DFT results

According to MACE-MPA-0 (machine-learned potential), aluminum incorporated on the copper sublattice in CuPt7 in #225 (1 in every 4 substituted) has a substitution energy of -2.25 eV.
At the PET-MAD-S 1.6 (machine-learned potential) level, tungsten incorporated on the vanadium sublattice (site 4 of 4) in RhV15 in #221 (1 in every 30 substituted) shows a substitution energy of -0.03 eV.
According to r²SCAN-L, Ti substituting for W in Ta2WN3 in P3 (1 in 6) (remark: doubtful: it includes the strain energy of another functional's geometry) has a substitution energy of -4.57 eV.
According to DFT-PBEsol, zirconium incorporated on the tellurium sublattice in beta-O3Te (1 in every 8 substituted) has a substitution energy of -3.86 eV.
According to r²SCAN+SOC, La substituting for Ti (site 3 of 3) in Ba2Ti6O13 in C2/m (1 in 12) (remark: doubtful: it includes the strain energy of another functional's geometry) has a substitution energy of 0.28 eV.
According to DFT (LDA), antimony incorporated on the silicon sublattice (site 4 of 4) in Co5Ni3Si4 in #6 (1 in every 8 substituted) (remark: doubtful: it includes the strain energy of another functional's geometry) has a substitution energy of 2.46 eV.
At the MACE-MPA-0 (machine-learned potential) level, silicon incorporated on the germanium sublattice (site 1 of 2) in Co2Ge2U in #65 (1 in every 12 substituted) shows a substitution energy of -0.66 eV.
According to DFT (LDA), tantalum incorporated on the yttrium sublattice (site 2 of 3) in monoclinic O3Y2 (1 in every 18 substituted) (remark: doubtful: it includes the strain energy of another functional's geometry) has a substitution energy of 5.08 eV.
According to DFT-r2SCAN, molybdenum incorporated on the niobium sublattice (site 2 of 2) in CN4Nb3Ta2 in #187 (1 in every 12 substituted) has a substitution energy of 1.23 eV.
According to DFT (LDA), bromine incorporated on the selenium sublattice (next to 4 Ca and 1 Sn) in Ca2Se4Sn in #55 (1 in every 16 substituted) (remark: doubtful: it includes the strain energy of another functional's geometry) has a substitution energy of -1.11 eV.
At the DFT-r2SCAN level, zinc incorporated on the aluminum sublattice (site 2 of 3) in Al6Cu6Ti in #12 (1 in every 12 substituted) shows a substitution energy of 0.40 eV.
According to DFT (LDA), Mo substituting for W in TaW2 in I4/mmm (1 in 18) (remark: doubtful: it includes the strain energy of another functional's geometry) has a substitution energy of -0.09 eV.
According to DFT-HSE06, silicon incorporated on the germanium sublattice in kesterite Cu2GeS4Zn in #82 (1 in every 4 substituted) (remark: doubtful: it includes the strain energy of another functional's geometry) has a substitution energy of -0.92 eV.
At the AM05 level, cadmium incorporated on the aluminum sublattice (12-fold site) in Al4CoMn3 in #123 (1 in every 16 substituted) (remark: doubtful: it includes the strain energy of another functional's geometry) shows a substitution energy of 1.63 eV.
According to DFT-PBEsol, copper incorporated on the mercury sublattice in CdHgS2 in #160 (1 in every 7 substituted) has a substitution energy of 0.40 eV.
At the DFT-HSE06 level, vanadium incorporated on the tantalum sublattice in NiTa in #129 (1 in every 16 substituted) shows a substitution energy of 0.49 eV.